{"formula": "YPdGa2", "sg": "R-3m", "xc": "DFT (PBEsol)", "bulk modulus B [GPa]": 96}
{"formula": "Ca2BiNbO6", "sg": "No. 148", "xc": "DFT (r2SCAN)", "harmonic average of the effective mass of holes over crystal directions [m_0]": 0.521}